[LDA] WS₂ (6L, AbA-BcB-AbA-BcB-CaC-AbA), stacking listed bottom to top, anions in uppercase (remark: not checked against measurements): out-of-plane distance between the interfacial atomic planes of layers 1 and 2 from the bottom = 2.934 Å, out-of-plane distance between the interfacial atomic planes of layers 2 and 3 from the bottom = 2.943 Å, out-of-plane distance between the interfacial atomic planes of layers 3 and 4 from the bottom = 2.944 Å, out-of-plane distance between the interfacial atomic planes of layers 4 and 5 from the bottom = 2.941 Å, out-of-plane distance between the interfacial atomic planes of layers 5 and 6 from the bottom = 2.934 Å